{"formula": "a-In–Ga–Zn–O with cation ratio In:Ga:Zn = 1:4:1", "case": "O atom (bonded to 2 Ga and 1 Zn; 3.96 Å from the defect) at an O vacancy with one H 2.5 Å away (charge +1; as H on metal; the missing O was bonded to 3 Ga; the metals nearest to the vacant site are Ga at 1.8 Å, Ga at 2.2 Å, Ga at 2.3 Å, Zn at 2.8 Å and Ga at 3.1 Å)", "xc": "HSE06 on r2SCAN geometries", "remark": "such values missed their lab check; a learned potential made the glass", "quadrupole coupling C_Q of ¹⁷O [MHz]": -5.09}
{"formula": "a-In-Zn-O (cation ratio In:Zn = 1:5)", "case": "O atom (bonded to 1 In and 3 Zn; 2.68 Å from the defect) at interstitial H (charge +1; as a hydroxyl; nearest metals Zn at 2.4 Å, Zn at 2.5 Å, Zn at 2.5 Å, Zn at 2.6 Å and Zn at 2.6 Å)", "xc": "HSE06 on r2SCAN geometries", "remark": "such values missed their lab check; a learned potential made the glass; includes a lasting rearrangement of the glass", "quadrupole coupling C_Q of ¹⁷O [MHz]": 4.46}
{"formula": "a-In-Ga-O (cation ratio In:Ga = 1:2)", "case": "O atom (bonded to 1 In and 2 Ga; 2.69 Å from the defect) (the higher in coupling of 2 such) at an O vacancy holding one H (charge +1; as H on metal; the missing O was bonded to 3 Ga; nearest metals Ga at 1.9 Å, Ga at 2.3 Å, Ga at 2.7 Å, Ga at 2.9 Å and Ga at 2.9 Å)", "xc": "HSE06 on r2SCAN geometries", "remark": "such values missed their lab check; a learned potential made the glass", "quadrupole coupling C_Q of ¹⁷O [MHz]": 4.46}
{"formula": "amorphous Ga-Zn oxide (Ga:Zn = 2:1)", "case": "O atom (bonded to 2 Ga and 1 Zn; 2.59 Å from the defect) at interstitial H (charge -1; as a hydroxyl; nearest metals Ga at 2.2 Å, Ga at 2.2 Å, Zn at 2.4 Å, Ga at 2.9 Å and Ga at 3.1 Å)", "xc": "LAK on r2SCAN geometries", "remark": "such values missed their lab check; a learned potential made the glass; metals trap two of the electrons", "quadrupole coupling C_Q of ¹⁷O [MHz]": 4.66}
{"formula": "amorphous In-Ga oxide (In:Ga = 1:5)", "case": "O atom (bonded to 1 In and 2 Ga at 1.79 to 2.12 Å), defect-free, quenched sample 4", "xc": "HSE06 on r2SCAN geometries", "remark": "such values missed their lab check; a learned potential made the glass", "quadrupole coupling C_Q of ¹⁷O [MHz]": 5.47}
{"formula": "a-In-Zn-O (cation ratio In:Zn = 5:1)", "case": "O atom (bonded to 4 In; 3.15 Å from the defect) (the lower in coupling of 2 such) at an O vacancy (charge 0; the missing O was bonded to 3 In and 1 Zn; nearest metals In at 2.1 Å, Zn at 2.1 Å, In at 2.1 Å, In at 2.4 Å and In at 3.8 Å)", "xc": "LAK on r2SCAN geometries", "remark": "such values missed their lab check; a learned potential made the glass; it may ionize in a larger cell", "quadrupole coupling C_Q of ¹⁷O [MHz]": -2.32}
{"formula": "a-In–Ga–Zn–O with cation ratio In:Ga:Zn = 2:3:1", "case": "O atom (bonded to 1 In and 2 Ga; 3.67 Å from the defect) at an O vacancy holding one H (charge +1; as H on metal; the missing O was bonded to 1 In and 2 Ga; nearest metals Ga at 1.8 Å, In at 2.2 Å, Ga at 2.5 Å, Ga at 3.4 Å and Ga at 3.8 Å)", "xc": "HSE06 on r2SCAN geometries", "remark": "such values missed their lab check; a learned potential made the glass", "quadrupole coupling C_Q of ¹⁷O [MHz]": 4.14}
{"formula": "a-InGaZnO4 model prepared by cooling at 270 K/ps", "case": "O atom (bonded to 2 In and 2 Zn; to 3 In and 1 Zn without the defect; 2.26 Å from the defect) at an O vacancy with one H 4.6 Å away (charge +1; as H on metal; the missing O was bonded to 1 In and 3 Zn; the metals nearest to the vacant site are Zn at 1.9 Å, Zn at 2.3 Å, In at 2.6 Å, Zn at 2.9 Å and Ga at 3.2 Å)", "xc": "HSE06 on r2SCAN geometries", "remark": "such values missed their lab check; a learned potential made the glass; includes a lasting rearrangement of the glass", "quadrupole coupling C_Q of ¹⁷O [MHz]": 2.77}
{"formula": "amorphous In-Ga-Zn oxide (In:Ga:Zn = 1:3:6)", "case": "O atom (bonded to 1 Ga and 3 Zn; 3.89 Å from the defect) at an O vacancy with one H 2.5 Å away (charge -1; as H on metal; the missing O was bonded to 1 Ga and 2 Zn; the metals nearest to the vacant site are Zn at 1.3 Å, Ga at 1.7 Å, Ga at 2.8 Å, Zn at 2.9 Å and Zn at 3.4 Å)", "xc": "HSE06 on r2SCAN geometries", "remark": "such values missed their lab check; a learned potential made the glass; metals trap two of the electrons, and in HSE06 such forms are almost never as stable as charge +1", "quadrupole coupling C_Q of ¹⁷O [MHz]": 3.27}
{"formula": "a-Ga-Zn-O (cation ratio Ga:Zn = 1:5)", "case": "O atom (bonded to 2 Ga and 1 Zn; to 2 Ga and 2 Zn without the defect; 2.78 Å from the defect) at an O vacancy (charge +2; the missing O was bonded to 2 Ga and 1 Zn; nearest metals Zn at 2.3 Å, Ga at 2.9 Å, Ga at 2.9 Å, Zn at 3.0 Å and Zn at 3.2 Å)", "xc": "r²SCAN", "remark": "such values missed their lab check; a learned potential made the glass; includes a lasting rearrangement of the glass", "quadrupole coupling C_Q of ¹⁷O [MHz]": 6.02, "field-gradient asymmetry η": 0.27}
{"formula": "a-Ga-Zn-O (cation ratio Ga:Zn = 1:2)", "case": "O atom (bonded to 1 Ga and 2 Zn; 2.85 Å from the defect) at an O vacancy holding one H (charge -1; as H on metal; the missing O was bonded to 4 Zn; nearest metals Zn at 1.8 Å, Zn at 1.8 Å, Zn at 2.0 Å, Zn at 2.2 Å and Ga at 3.1 Å)", "xc": "LAK on r2SCAN geometries", "remark": "such values missed their lab check; a learned potential made the glass; it may ionize in a larger cell; metals trap two of the electrons, and in HSE06 such forms are almost never as stable as charge +1", "quadrupole coupling C_Q of ¹⁷O [MHz]": 4.76}
{"formula": "a-In-Ga-O (cation ratio In:Ga = 1:1)", "case": "O atom (bonded to 2 In and 1 Ga; 3.84 Å from the defect) at interstitial H (charge -1; as H on metal; nearest metals Ga at 1.5 Å, Ga at 2.6 Å, Ga at 2.9 Å, In at 2.9 Å and Ga at 3.0 Å)", "xc": "HSE06 on r2SCAN geometries", "remark": "such values missed their lab check; a learned potential made the glass; usually not the lowest form at this charge; includes a lasting rearrangement of the glass", "quadrupole coupling C_Q of ¹⁷O [MHz]": 5.45}